DFT results

Within r²SCAN, A15 vanadium-gallium is found to have a spin moment of V of 1.19 μB.
Within HSE06+D3, As1 C1 V2 (P6_3/mmc, No. 194) is found to have a spin moment of V of 0.00 μB.
MoPt2-type VPt2 was studied in r²SCAN, where its spin moment of V equals 1.10 μB.
Within optB88-vdW, Co3 V1 (P6_3/mmc, No. 194) is found to have a spin moment of V of 0.00 μB and a spin moment of Co of 0.00 μB.